Relaxed structures from a DFT study of interstitial H near the interface of Si2N2O on Si(001)

They can include metastable forms and reference structures, such as a clean host or a free molecule. Learned potentials proposed many of the starting structures, and made any amorphous part.

A periodic cell (H17N100O50Si322, net moment 1 μB), relaxed in HSE06:
489
Lattice="11.5491 11.5491 0 -11.5491 11.5491 0 -0.0578 0.2343 28.0609" pbc="T T T"
O -4.207 7.498 0.094
O 7.345 7.472 0.071
N -0.226 11.798 0.172
N 11.32 11.762 0.167
N -8.061 14.85 0.364
N 3.472 14.878 0.386
Si -2.048 3.906 0.735
Si -5.022 11.492 0.674
Si 6.538 11.497 0.68
Si 5.889 7.63 0.846
Si -5.665 7.634 0.864
Si 1.367 7.753 0.913
Si -10.175 11.866 0.893
Si 1.379 11.876 0.898
Si -6.45 15.237 0.877
Si 5.074 15.238 0.95
Si 1.38 19.301 0.918
Si -1.068 7.798 1.019
Si -1.847 11.644 0.978
Si 9.7 11.64 0.986
Si -1.042 19.341 1.036
Si 2.073 4.006 1.141
Si 2.022 15.554 1.163
Si -1.125 15.448 1.314
Si 1.9 9.798 2.042
Si -1.918 5.861 2.103
Si -5.586 9.647 2.103
Si 5.969 9.641 2.093
Si -9.647 9.798 2.05
Si -5.717 13.373 2.091
Si 5.817 13.356 2.128
Si 5.61 5.697 2.161
Si 5.592 17.26 2.194
Si -1.82 17.459 2.241
Si -2.013 2.053 2.259
Si -1.785 9.677 2.26
Si -1.781 21.218 2.268
Si 1.679 2.072 2.413
Si 1.934 5.968 2.367
Si -1.926 13.529 2.359
Si 1.686 13.606 2.443
Si 1.919 17.522 2.389
Si -7.644 9.758 3.387
Si 3.908 9.752 3.377
Si -3.9 5.813 3.457
Si -7.724 13.467 3.477
Si 3.821 13.45 3.504
Si -3.89 17.355 3.457
Si -0.06 5.769 3.608
Si -3.758 9.622 3.572
Si 7.791 9.612 3.573
Si 0.104 9.742 3.626
Si 7.635 13.539 3.601
Si -3.906 13.562 3.586
Si 0.105 21.298 3.637
Si 3.852 5.919 3.676
Si -0.004 17.401 3.732
Si 3.836 17.479 3.696
Si -0.178 2.039 3.75
Si -0.121 13.522 3.846
Si -3.867 3.937 4.907
Si -3.856 7.707 4.918
Si -0.004 7.758 4.92
Si -7.672 7.898 4.925
Si 3.883 7.887 4.909
Si -7.703 11.6 4.886
Si -3.832 11.592 4.904
Si 3.847 11.579 4.9
Si 7.711 11.578 4.915
Si -7.701 15.427 4.864
Si 3.845 15.427 4.874
Si -3.862 15.491 4.914
Si -3.852 19.251 4.922
Si -0.022 0.079 5.023
Si 0.029 19.368 5.015
Si -0.059 3.943 5.056
Si 0.012 11.57 5.09
Si -0.042 15.49 5.078
Si -1.995 3.936 6.342
Si 1.945 3.893 6.271
Si -1.934 7.748 6.3
Si -5.768 7.804 6.305
Si 1.941 7.778 6.271
Si 5.781 7.801 6.304
Si -9.604 11.626 6.301
Si -5.774 11.614 6.254
Si -1.96 11.589 6.348
Si 1.972 11.592 6.343
Si 5.775 11.604 6.265
Si 9.59 11.595 6.34
Si 1.954 15.439 6.294
Si -5.796 15.485 6.253
Si -1.987 15.485 6.35
Si 5.754 15.484 6.256
Si -1.939 19.31 6.324
Si 1.969 19.361 6.328
Si 1.951 5.824 7.613
Si 5.745 5.841 7.64
Si -5.776 13.559 7.613
Si 5.772 13.556 7.615
Si 1.957 17.377 7.63
Si 5.745 17.391 7.642
Si -1.953 5.841 7.693
Si -9.619 9.723 7.689
Si -5.772 9.728 7.666
Si -1.966 9.67 7.694
Si 1.927 9.673 7.683
Si 5.775 9.72 7.673
Si 9.582 9.685 7.703
Si -9.612 13.549 7.656
Si -1.955 13.542 7.674
Si 1.944 13.538 7.67
Si 9.591 13.544 7.67
Si -1.951 17.391 7.701
Si -0.007 2.002 8.997
Si -3.89 5.834 9.03
Si 0.021 5.799 8.982
Si 3.833 5.817 9.017
Si -7.693 9.731 9.041
Si -0.008 9.686 9.024
Si 3.851 9.705 9.04
Si -0.005 13.547 9.002
Si -7.689 13.574 8.998
Si -3.881 13.555 9.018
Si 3.865 13.57 9.007
Si 7.667 13.555 9.018
Si 0.022 17.35 8.99
Si -3.891 17.382 9.032
Si 3.839 17.368 9.026
Si -0.007 21.245 9.028
Si -3.882 9.719 9.062
Si 7.665 9.724 9.068
Si 0.013 7.719 10.324
Si 3.84 7.747 10.344
Si 0.015 19.273 10.325
Si 3.838 19.309 10.337
Si -0.009 0.098 10.368
Si 0.003 3.899 10.399
Si -3.898 7.763 10.363
Si 7.653 7.764 10.364
Si -0.007 11.64 10.366
Si -7.696 11.686 10.381
Si -3.88 11.668 10.412
Si 3.849 11.672 10.376
Si 7.665 11.671 10.416
Si 0.004 15.447 10.402
Si -7.724 15.455 10.419
Si -3.88 15.451 10.417
Si 3.829 15.454 10.425
Si 7.67 15.452 10.415
Si -1.927 7.727 11.636
Si -1.926 19.277 11.636
Si -5.82 7.728 11.713
Si 5.733 7.723 11.716
Si 1.925 7.758 11.694
Si -9.628 11.717 11.725
Si -1.926 11.654 11.727
Si 1.921 11.713 11.724
Si 9.621 11.657 11.729
Si 1.927 19.31 11.694
Si -1.929 3.893 11.763
Si 1.901 3.899 11.815
Si -5.808 11.684 11.782
Si 5.736 11.679 11.781
Si -5.808 15.432 11.794
Si -1.93 15.441 11.764
Si 1.902 15.448 11.817
Si 5.744 15.432 11.796
Si -1.917 9.654 12.945
Si -1.918 21.205 12.945
Si -9.637 9.744 12.952
Si -5.847 9.68 12.989
Si 1.911 9.742 12.952
Si 5.702 9.677 12.991
Si -1.968 5.86 13.058
Si 1.925 5.872 13.114
Si -5.796 17.365 13.118
Si -1.968 17.409 13.057
Si 1.927 17.423 13.114
Si 5.752 17.368 13.115
Si -1.888 1.983 13.178
Si -1.888 13.53 13.177
Si -9.657 13.547 13.263
Si 1.894 13.545 13.263
Si -5.822 13.565 13.26
Si 5.725 13.562 13.259
Si -3.874 9.544 14.201
Si 7.675 9.543 14.203
Si -7.772 9.699 14.336
Si 3.776 9.698 14.336
Si 0.005 9.828 14.276
Si 0.005 21.378 14.275
Si -0.052 5.994 14.388
Si -0.052 17.543 14.386
Si -3.868 5.78 14.464
Si 3.853 5.803 14.506
Si -3.811 13.491 14.526
Si 7.737 13.491 14.525
Si -3.867 17.327 14.466
Si 3.856 17.353 14.505
Si -0.03 2.042 14.69
Si -7.757 13.535 14.706
Si 3.792 13.534 14.707
Si -0.029 13.59 14.689
Si -3.889 11.368 15.588
Si 7.66 11.368 15.589
Si -3.946 7.754 15.726
Si 3.774 7.806 15.717
Si -0.02 8.002 15.664
Si -3.945 19.301 15.727
Si 3.778 19.355 15.716
Si -0.022 19.55 15.661
Si 0 4.193 15.848
Si 0 15.742 15.845
Si -3.734 3.894 15.896
Si -7.752 11.44 15.906
Si 3.797 11.439 15.907
Si -0.108 11.494 15.938
Si -3.733 15.442 15.9
Si -0.11 23.044 15.938
Si 3.804 4.005 16.078
Si 3.808 15.554 16.078
Si -1.994 8.23 16.905
Si -5.703 10.687 16.889
Si 5.846 10.686 16.888
Si -1.994 19.777 16.906
Si 5.653 8.174 17.05
Si 1.851 7.868 17.082
Si -5.894 8.175 17.052
Si 1.852 19.415 17.074
Si -2.183 11.122 17.158
Si 9.365 11.122 17.16
Si -5.66 15.215 17.22
Si 5.894 15.217 17.222
Si -1.822 4.431 17.309
Si 1.797 4.644 17.323
Si -9.721 11.104 17.255
Si 1.829 11.103 17.257
Si -1.82 15.979 17.311
Si 1.799 16.193 17.317
N 1.682 6.305 18.024
N 1.903 9.447 17.98
N -2.447 9.596 18.042
N 9.097 9.595 18.041
O -2.268 12.554 17.998
O 9.284 12.551 18.004
N 1.684 17.853 18.019
N 1.904 20.993 17.971
H -1.499 3.362 18.274
N -5.474 13.74 18.253
N 6.083 13.741 18.253
H -1.492 14.911 18.276
O -6.221 7.255 18.414
O 5.318 7.256 18.41
O 1.492 3.497 18.477
Si -1.783 6.593 18.456
O 1.497 15.047 18.472
Si -1.782 18.139 18.458
N -9.616 12.206 18.601
N 1.935 12.206 18.603
N -5.256 16.235 18.618
N 6.308 16.235 18.619
Si -5.399 12.044 18.719
Si 6.151 12.044 18.718
N -3.289 7.168 19.085
N -3.29 18.715 19.082
Si 1.724 2.205 19.415
Si 5.49 5.973 19.411
Si 1.729 13.756 19.412
Si 5.505 17.522 19.414
Si -3.247 8.861 19.47
Si 8.298 8.858 19.469
Si -2.709 13.008 19.477
Si 8.843 13.002 19.484
Si -4.92 14.806 19.498
Si 6.64 14.805 19.498
N -0.534 7.05 19.637
N -6.696 11.212 19.594
N 4.853 11.215 19.595
N -0.53 18.589 19.64
Si 1.107 6.558 19.675
Si 1.654 9.456 19.684
Si -8.238 11.89 19.707
Si 3.313 11.892 19.709
Si 1.115 18.103 19.672
Si 1.655 20.997 19.674
H -3.645 6.689 19.905
O -4.731 9.397 19.92
O 6.815 9.393 19.933
N -4.061 12.032 19.87
N 7.487 12.029 19.872
N -3.316 14.565 19.949
H -3.654 18.234 19.897
N 4.098 5.133 19.992
O 0.08 9.655 20.035
N -8.186 13.598 19.963
N 3.369 13.6 19.959
N 8.24 14.561 19.959
N 4.112 16.68 19.988
O 0.08 21.195 20.021
N 2.099 7.91 20.335
N 2.106 19.454 20.33
O -1.434 12.725 20.435
O 10.113 12.711 20.444
N -9.031 10.618 20.596
N 2.522 10.628 20.61
Si -0.706 8.402 20.718
Si -6.035 10.016 20.739
Si 5.506 10.021 20.742
Si -7.443 14.963 20.655
Si 4.119 14.963 20.651
Si -0.705 19.946 20.714
N 1.328 5.309 20.771
O -5.284 6.475 20.822
O 6.254 6.482 20.811
O -5.851 14.668 20.836
O 5.708 14.663 20.835
N 1.347 16.858 20.769
N 0.796 2.488 20.927
N -2.322 8.805 20.936
N 0.805 14.041 20.923
N -2.32 20.349 20.93
Si 2.983 5.474 21.233
Si 3.002 17.022 21.231
N -6.818 8.594 21.424
N 4.717 8.602 21.424
Si -0.713 2.062 21.585
Si -4.065 11.893 21.587
Si 7.482 11.887 21.588
Si -0.71 13.626 21.575
Si -3.123 3.258 21.674
Si -3.121 14.816 21.661
O -1.514 3.488 21.78
Si 1.326 3.899 21.779
Si 3.065 8.137 21.802
O -1.512 15.05 21.764
Si 1.346 15.448 21.774
Si 3.08 19.682 21.793
N 3.043 3.88 21.868
N 3.062 15.428 21.867
N -5.532 11.142 21.98
N 6.014 11.139 21.989
H -3.863 4.432 22.117
Si -5.642 7.452 22.099
Si 5.894 7.462 22.085
H -3.864 15.99 22.094
O -0.044 8.178 22.187
O -0.039 19.737 22.184
Si -9.145 10.771 22.269
Si 2.413 10.781 22.285
N -2.851 10.986 22.342
N 8.694 10.976 22.339
N 3.035 6.585 22.504
Si -2.868 9.303 22.478
Si 8.679 9.293 22.471
N -3.516 13.327 22.475
N 8.029 13.316 22.482
N 3.068 18.133 22.501
N 7.176 8.447 22.74
N -4.382 8.479 22.736
O -7.958 11.73 22.697
O 3.605 11.722 22.739
O -10.489 11.42 22.831
O 1.073 11.439 22.846
N -8.962 9.253 22.979
N 2.572 9.258 22.988
N -0.81 1.416 23.205
Si -6.444 11.864 23.207
Si 5.125 11.875 23.228
N -0.804 12.983 23.194
N 0.776 4.253 23.425
N 5.353 6.424 23.439
Si -2.415 12.28 23.396
Si 9.125 12.265 23.403
N -6.408 13.57 23.383
N 5.159 13.585 23.394
H -5.538 14.08 23.397
H 6.035 14.085 23.414
N 0.807 15.815 23.413
N -6.166 6.394 23.465
H -4.772 8.824 23.612
H 6.809 8.758 23.638
Si -0.466 8.072 23.748
Si -0.469 19.622 23.743
Si 0.793 1.075 23.883
O -3.61 6.054 23.874
N -1.818 9.141 23.914
Si 0.8 12.655 23.883
O -3.622 17.495 23.899
N -1.039 18.048 23.937
N -1.826 20.682 23.908
Si 3.751 5.978 23.976
N -1.034 6.5 23.956
N -9.379 13.673 23.958
N 2.189 13.689 23.959
Si 3.776 17.53 23.98
Si -7.706 14.155 24.292
Si 3.861 14.161 24.305
N 3.455 4.316 24.428
Si -0.25 5.096 24.421
N 3.489 15.874 24.437
Si -0.226 16.656 24.402
Si -5.028 5.988 24.624
Si 2.167 9.356 24.644
Si -5.076 17.475 24.569
Si 2.183 20.904 24.633
Si 1.859 3.681 24.669
Si 1.882 15.249 24.666
Si -2.354 5.943 24.84
N 0.862 8.206 24.847
N -6.2 11.309 24.797
N 5.401 11.365 24.826
Si -2.34 17.461 24.838
N 0.866 19.766 24.839
H -9.782 10.694 24.922
H 1.726 10.687 24.949
N -3.006 11.6 24.908
N 8.514 11.58 24.906
N -1.689 4.357 25.034
N -1.625 15.903 25.044
H -6.464 10.377 25.088
H 5.197 10.426 25.137
O -5.277 15.946 25.061
Si 9.18 10.038 25.271
Si -2.335 10.06 25.28
O 6.539 16.053 25.273
N 3.197 6.795 25.397
O -11.015 12.233 25.439
O 0.519 12.302 25.442
N 3.212 18.361 25.39
O -8.121 9.31 25.748
O 3.424 9.304 25.742
O 6.434 7.024 25.777
O -5.116 7.156 25.761
N 0.718 17.07 25.827
N 0.685 5.508 25.857
Si 1.504 6.974 25.868
Si 1.519 18.541 25.859
N -7.444 13.609 25.961
N 4.117 13.636 25.976
O -3.456 9.212 26.111
O 8.033 9.175 26.059
Si -6.179 12.468 26.051
Si 5.412 12.539 26.074
N -4.743 13.449 26.082
N 6.86 13.516 26.15
O -2.65 6.696 26.249
O -2.626 18.248 26.232
N 1.614 3.222 26.335
O -1.147 10.527 26.296
N 9.786 13.29 26.336
N 1.633 14.787 26.33
O -1.18 22.032 26.298
Si -3.313 12.547 26.374
Si 8.25 12.537 26.376
N -1.799 13.342 26.394
Si -4.862 15.122 26.41
Si -1.797 3.436 26.461
Si 10.956 12.014 26.544
Si -1.845 15.042 26.508
Si -3.853 7.732 26.6
Si 3.532 7.947 26.645
Si -0.601 12.072 26.551
Si 6.87 15.179 26.624
Si -3.868 19.24 26.573
Si 3.543 19.502 26.65
Si -8.629 13.964 27.142
N -3.367 15.503 27.077
Si 2.933 13.988 27.155
Si 0.809 15.983 27.221
Si 0.794 4.409 27.255
N -3.182 3.883 27.388
N 1.977 7.656 27.39
N 1.984 19.209 27.389
O -6.117 11.64 27.461
O 5.446 11.68 27.468
O -5.838 15.762 27.5
O 5.771 15.755 27.615
N -0.766 3.99 27.703
O -6.848 8.024 27.738
O 4.705 8.022 27.719
H -1.532 8.171 27.669
N -0.785 15.629 27.695
H -3.357 16.332 27.652
H -1.544 19.646 27.694
O -9.158 12.544 27.785
O 2.393 12.568 27.794
N 8.137 11.84 28.011
N -3.423 11.862 28.015

A periodic cell (H17N100O50Si322, charge -1), relaxed in HSE06:
489
Lattice="11.5491 11.5491 0 -11.5491 11.5491 0 -0.0578 0.2343 28.0609" pbc="T T T"
O -4.22 7.503 0.089
O 7.346 7.474 0.071
N -0.213 11.804 0.18
N 11.319 11.764 0.169
N -8.061 14.845 0.367
N 3.432 14.853 0.403
Si -2.053 3.911 0.743
Si -5.015 11.5 0.678
Si 6.538 11.499 0.684
Si 5.892 7.627 0.848
Si -5.677 7.634 0.865
Si 1.364 7.745 0.921
Si -10.174 11.851 0.896
Si 1.395 11.864 0.906
Si -6.451 15.232 0.887
Si 5.025 15.226 0.945
Si 1.358 19.26 0.912
Si -1.071 7.809 1.027
Si 9.7 11.637 0.992
Si -1.837 11.688 0.994
Si 2.072 3.995 1.147
Si -1.064 19.318 1.052
Si 1.904 15.504 1.205
Si -0.819 15.49 1.345
Si -9.655 9.77 2.04
Si 1.901 9.787 2.047
Si -1.926 5.868 2.107
Si -5.587 9.649 2.102
Si 5.971 9.639 2.096
Si -5.705 13.375 2.102
Si 5.819 13.358 2.129
Si 5.608 5.696 2.166
Si 5.574 17.252 2.186
Si -1.836 17.411 2.217
Si -2.01 2.054 2.263
Si -1.782 9.7 2.258
Si -1.888 13.613 2.313
Si -1.781 21.212 2.268
Si 1.685 2.059 2.417
Si 1.928 5.958 2.371
Si 1.879 17.487 2.394
Si 1.736 13.56 2.479
Si 3.91 9.745 3.382
Si -7.65 9.751 3.381
Si -3.915 5.813 3.452
Si 3.851 13.416 3.526
Si -7.717 13.464 3.48
Si -3.886 17.364 3.451
Si -0.067 5.768 3.61
Si -3.755 9.627 3.57
Si 7.793 9.611 3.577
Si 0.103 9.744 3.631
Si 7.636 13.539 3.601
Si -3.865 13.572 3.56
Si 0.103 21.29 3.639
Si 3.848 5.916 3.677
Si -0.036 17.421 3.732
Si 3.814 17.475 3.679
Si -0.174 2.037 3.752
Si -0.114 13.51 3.832
Si -3.87 3.939 4.905
Si -3.86 7.709 4.913
Si -0.006 7.759 4.922
Si -7.679 7.888 4.92
Si 3.883 7.882 4.913
Si -7.702 11.593 4.883
Si -3.822 11.606 4.891
Si 3.865 11.56 4.921
Si 7.712 11.577 4.917
Si -7.699 15.424 4.866
Si 3.847 15.421 4.865
Si -3.86 15.494 4.902
Si -3.858 19.249 4.925
Si -0.019 0.075 5.021
Si 0.018 19.37 5.03
Si -0.059 3.941 5.057
Si 0.017 11.574 5.093
Si -0.038 15.489 5.052
Si -5.766 11.615 6.245
Si -5.789 15.482 6.249
Si -1.997 3.935 6.34
Si 1.946 3.893 6.271
Si -1.938 7.747 6.298
Si -5.773 7.803 6.3
Si 1.94 7.778 6.272
Si 5.781 7.802 6.31
Si -9.602 11.624 6.3
Si -1.957 11.587 6.346
Si 1.976 11.588 6.346
Si 5.785 11.593 6.281
Si 9.592 11.593 6.339
Si 1.952 15.438 6.281
Si -1.979 15.483 6.334
Si 5.75 15.484 6.253
Si -1.948 19.316 6.333
Si 1.965 19.363 6.328
Si 1.952 5.823 7.613
Si 5.748 5.837 7.639
Si -5.775 13.557 7.609
Si 5.772 13.556 7.615
Si 1.958 17.374 7.623
Si 5.746 17.39 7.639
Si -1.954 5.84 7.692
Si -9.617 9.722 7.69
Si -5.771 9.729 7.66
Si -1.968 9.67 7.692
Si 1.929 9.672 7.686
Si 5.779 9.713 7.688
Si 9.577 9.687 7.709
Si -9.612 13.547 7.654
Si -1.954 13.544 7.667
Si 1.945 13.541 7.663
Si 9.591 13.543 7.668
Si -1.95 17.386 7.694
Si -0.008 2.001 8.995
Si -3.891 5.833 9.029
Si 0.02 5.799 8.981
Si 3.835 5.816 9.015
Si -7.691 9.733 9.039
Si -0.009 9.685 9.023
Si 3.851 9.704 9.046
Si -0.005 13.547 8.996
Si -7.688 13.574 8.995
Si -3.879 13.554 9.013
Si 3.863 13.571 9.005
Si 7.667 13.555 9.017
Si 0.023 17.349 8.984
Si -3.887 17.378 9.029
Si 3.838 17.368 9.022
Si -0.006 21.246 9.027
Si -3.883 9.717 9.059
Si 7.667 9.723 9.079
Si 0.013 7.719 10.323
Si 3.842 7.745 10.346
Si 0.017 19.272 10.322
Si 3.839 19.309 10.334
Si -0.009 0.098 10.367
Si 0.003 3.899 10.397
Si -3.898 7.763 10.362
Si -0.008 11.641 10.363
Si -7.694 11.687 10.38
Si -3.88 11.668 10.408
Si 3.847 11.674 10.376
Si 7.664 11.673 10.419
Si -3.88 15.449 10.415
Si 0.004 15.446 10.398
Si -7.723 15.454 10.418
Si 3.83 15.455 10.423
Si 7.67 15.451 10.415
Si -3.892 19.307 10.366
Si -1.927 7.727 11.635
Si -1.923 19.275 11.637
Si -5.82 7.729 11.71
Si 5.735 7.721 11.716
Si 1.925 7.757 11.694
Si -9.628 11.717 11.724
Si -1.926 11.655 11.725
Si 1.919 11.714 11.724
Si 9.622 11.658 11.729
Si 1.928 19.311 11.691
Si -1.929 3.893 11.762
Si 1.901 3.899 11.814
Si -5.807 11.685 11.781
Si 5.734 11.681 11.783
Si -5.808 15.432 11.793
Si -1.929 15.441 11.761
Si 1.902 15.448 11.815
Si 5.744 15.432 11.795
Si -1.917 9.655 12.943
Si -1.917 21.205 12.944
Si -9.637 9.745 12.951
Si -5.847 9.681 12.987
Si 1.911 9.742 12.951
Si 5.703 9.676 12.989
Si -1.968 5.86 13.057
Si 1.924 5.872 13.114
Si -5.796 17.364 13.119
Si -1.967 17.407 13.057
Si 1.927 17.424 13.111
Si 5.753 17.369 13.113
Si -1.887 1.984 13.178
Si -1.887 13.53 13.176
Si -9.656 13.547 13.262
Si 1.893 13.546 13.262
Si -5.821 13.565 13.259
Si 5.725 13.563 13.259
Si -3.874 9.545 14.199
Si 7.676 9.544 14.203
Si -7.772 9.701 14.334
Si 3.776 9.697 14.334
Si 0.005 9.828 14.275
Si 0.005 21.379 14.274
Si -0.052 5.995 14.389
Si -0.051 17.545 14.385
Si -3.868 5.782 14.463
Si 3.853 5.804 14.506
Si -3.81 13.492 14.526
Si 7.737 13.491 14.524
Si -3.866 17.326 14.466
Si 3.857 17.355 14.502
Si -0.03 2.043 14.691
Si -7.757 13.536 14.706
Si 3.792 13.535 14.707
Si -0.029 13.591 14.688
Si -3.889 11.368 15.586
Si 7.661 11.368 15.589
Si -3.944 7.755 15.725
Si 3.773 7.806 15.717
Si -0.021 8.002 15.665
Si -3.945 19.301 15.727
Si 3.778 19.357 15.714
Si -0.022 19.552 15.661
Si 0 4.194 15.849
Si 0.001 15.744 15.843
Si -3.732 3.896 15.894
Si -7.751 11.441 15.906
Si 3.798 11.438 15.905
Si -0.108 11.495 15.938
Si -3.733 15.442 15.902
Si -0.108 23.044 15.939
Si 3.803 4.006 16.078
Si 3.81 15.557 16.076
Si -1.994 8.233 16.906
Si -5.703 10.688 16.889
Si 5.847 10.687 16.889
Si -1.995 19.778 16.907
Si -5.892 8.177 17.049
Si 5.653 8.174 17.05
Si 1.851 7.867 17.083
Si 1.853 19.418 17.073
Si -2.184 11.124 17.157
Si 9.366 11.122 17.16
Si -5.661 15.216 17.221
Si 5.897 15.218 17.219
Si -1.822 4.434 17.31
Si 1.797 4.645 17.325
Si -9.72 11.106 17.257
Si 1.83 11.099 17.254
Si -1.818 15.98 17.311
Si 1.802 16.197 17.312
N 1.68 6.305 18.026
N 1.902 9.445 17.981
N -2.447 9.599 18.043
N 9.096 9.595 18.042
O -2.274 12.555 17.995
O 9.286 12.55 18.005
N 1.685 17.856 18.014
N 1.906 20.996 17.971
N 6.087 13.741 18.249
H -1.501 3.364 18.275
N -5.479 13.741 18.254
H -1.49 14.912 18.276
O -6.217 7.256 18.41
O 5.317 7.256 18.41
O 1.494 3.498 18.48
Si -1.783 6.596 18.459
O 1.5 15.043 18.458
Si -1.783 18.14 18.459
N -9.616 12.208 18.604
N 1.937 12.202 18.598
N -5.259 16.236 18.618
N 6.315 16.237 18.615
Si -5.402 12.045 18.721
Si 6.152 12.045 18.719
N -3.288 7.173 19.087
N -3.291 18.715 19.084
Si 1.723 2.206 19.42
Si 5.488 5.975 19.414
Si 1.732 13.754 19.4
Si 5.509 17.523 19.411
Si -3.246 8.866 19.473
Si 8.297 8.86 19.471
Si -2.712 13.008 19.477
Si 8.844 13.001 19.486
Si -4.923 14.807 19.498
Si 6.645 14.805 19.494
N -0.535 7.052 19.64
N -6.698 11.212 19.596
N 4.854 11.214 19.595
N -0.53 18.591 19.638
Si 1.107 6.559 19.679
Si 1.654 9.458 19.686
Si -8.239 11.89 19.712
Si 3.313 11.891 19.707
Si 1.116 18.104 19.669
Si 1.655 20.999 19.674
H -3.646 6.694 19.907
O -4.732 9.4 19.921
O 6.814 9.394 19.938
N -4.064 12.033 19.872
N 7.487 12.029 19.872
N 3.374 13.6 19.946
N -3.319 14.566 19.945
H -3.655 18.236 19.9
N 4.095 5.135 19.994
O 0.08 9.656 20.036
N -8.186 13.598 19.968
N 8.243 14.561 19.958
N 4.117 16.679 19.979
O 0.079 21.197 20.016
N 2.099 7.911 20.337
N 2.106 19.457 20.329
O -1.437 12.722 20.431
O 10.114 12.712 20.445
N -9.032 10.619 20.601
N 2.521 10.63 20.61
Si 4.123 14.96 20.643
Si -0.707 8.404 20.722
Si -6.035 10.019 20.743
Si 5.505 10.024 20.748
Si -7.444 14.965 20.66
Si -0.705 19.949 20.712
N 1.326 5.311 20.774
O -5.282 6.479 20.817
O 6.251 6.484 20.813
O -5.853 14.671 20.837
O 5.712 14.662 20.829
N 1.353 16.852 20.753
N 0.794 2.49 20.928
N -2.321 8.812 20.939
N 0.805 14.034 20.902
N -2.32 20.354 20.93
Si 2.981 5.477 21.236
Si 3.004 17.019 21.222
N -6.818 8.597 21.425
N 4.716 8.604 21.426
Si -0.714 2.064 21.588
Si -4.067 11.899 21.59
Si 7.48 11.889 21.59
Si -0.707 13.625 21.568
Si -3.124 3.259 21.674
Si -3.12 14.819 21.657
O -1.511 15.051 21.747
O -1.515 3.489 21.779
Si 1.324 3.9 21.784
Si 3.064 8.14 21.806
Si 1.352 15.435 21.757
Si 3.079 19.682 21.793
N 3.041 3.883 21.87
N 3.067 15.425 21.856
N -5.534 11.147 21.982
N 6.012 11.146 21.99
H -3.863 4.435 22.113
Si -5.64 7.454 22.098
Si 5.892 7.463 22.09
H -3.858 15.996 22.087
O -0.047 8.18 22.191
O -0.04 19.743 22.18
Si -9.147 10.769 22.275
Si 2.409 10.787 22.287
N -2.853 10.992 22.346
N 8.693 10.979 22.34
N 3.034 6.588 22.506
Si -2.867 9.309 22.484
Si 8.679 9.295 22.474
N -3.517 13.333 22.474
N 8.029 13.319 22.481
N 3.072 18.13 22.491
N 7.178 8.446 22.742
N -4.381 8.482 22.736
O -7.96 11.727 22.704
O 3.604 11.727 22.735
O -10.49 11.426 22.829
O 1.071 11.448 22.845
N -8.965 9.25 22.983
N 2.568 9.262 22.988
N -0.812 1.418 23.206
Si -6.445 11.866 23.212
Si 5.121 11.887 23.23
N -0.804 12.989 23.187
N 0.771 4.254 23.427
N 5.351 6.43 23.444
Si -2.413 12.289 23.4
Si 9.123 12.267 23.406
N -6.414 13.574 23.383
N 5.143 13.597 23.393
H -5.542 14.08 23.409
H 6.019 14.096 23.44
N 0.794 15.793 23.37
N -6.161 6.392 23.456
H -4.768 8.817 23.617
H 6.825 8.735 23.653
Si -0.476 19.615 23.738
Si -0.468 8.076 23.754
Si 0.791 1.079 23.886
O -3.611 6.053 23.874
N -1.817 9.149 23.919
Si 0.801 12.668 23.884
O -3.629 17.489 23.901
N -1.05 18.042 23.914
N -1.827 20.684 23.908
Si 3.749 5.98 23.981
N -1.036 6.504 23.962
N -9.383 13.678 23.959
N 2.177 13.709 23.951
Si 3.781 17.53 23.972
Si -7.709 14.157 24.298
Si 3.837 14.165 24.311
Si -0.244 16.635 24.344
N 3.45 4.319 24.429
Si -0.254 5.098 24.425
N 3.48 15.884 24.433
Si -5.029 5.993 24.625
Si 2.166 9.359 24.647
Si -5.079 17.476 24.576
Si 2.166 20.895 24.638
Si 1.854 3.685 24.676
Si 1.861 15.286 24.679
Si -2.358 5.947 24.845
N 0.863 8.206 24.85
N -6.196 11.312 24.801
N 5.405 11.374 24.824
Si -2.342 17.457 24.836
N 0.858 19.747 24.833
H -9.822 10.681 24.914
H 1.723 10.69 24.947
N -2.999 11.616 24.913
N 8.514 11.584 24.907
N -1.693 4.362 25.038
N -1.633 15.898 25.018
H -6.459 10.381 25.093
H 5.232 10.428 25.131
O -5.299 15.949 25.062
Si 9.178 10.04 25.274
Si -2.332 10.075 25.288
O 6.536 16.065 25.286
N 3.197 6.797 25.4
O -11.018 12.239 25.441
O 0.513 12.293 25.435
N 3.227 18.38 25.371
O -5.118 7.173 25.749
O 3.421 9.305 25.744
N 0.796 17 25.72
O 6.442 7.026 25.781
O -8.155 9.323 25.77
Si 1.531 18.51 25.827
N 0.69 5.502 25.856
Si 1.505 6.973 25.872
N -7.447 13.607 25.962
N 4.112 13.634 25.975
O -3.457 9.223 26.111
O 8.026 9.183 26.06
Si -6.172 12.475 26.055
Si 5.409 12.545 26.076
N -4.741 13.459 26.076
O -2.657 6.703 26.249
N 6.859 13.522 26.151
O -2.605 18.274 26.215
N 1.612 3.218 26.34
O -1.147 10.536 26.306
N 9.784 13.296 26.338
N 1.633 14.745 26.322
O -1.18 22.036 26.295
Si 8.247 12.541 26.38
Si -3.304 12.569 26.384
N -1.787 13.358 26.406
Si -4.859 15.134 26.41
Si -1.805 3.441 26.467
Si 10.954 12.019 26.548
Si -1.834 15.068 26.513
Si -3.859 7.744 26.599
Si -0.594 12.084 26.562
Si 6.858 15.182 26.636
Si -3.857 19.241 26.576
Si 3.531 7.95 26.65
Si 3.525 19.502 26.655
N -3.364 15.539 27.045
Si -8.63 13.959 27.147
Si 2.928 13.974 27.168
Si 0.834 15.969 27.191
Si 0.792 4.405 27.262
N -3.19 3.888 27.396
N 1.976 7.653 27.395
N 1.965 19.168 27.374
O -6.11 11.648 27.463
O 5.451 11.681 27.466
O -5.833 15.753 27.512
O 5.749 15.745 27.621
N -0.772 3.997 27.705
O -6.864 8.028 27.74
O 4.707 8.023 27.719
H -1.535 8.17 27.675
N -0.772 15.691 27.653
H -1.557 19.667 27.709
O -9.159 12.538 27.788
O 2.404 12.537 27.793
H -3.356 16.2 27.807
N 8.138 11.842 28.013
N -3.419 11.88 28.021
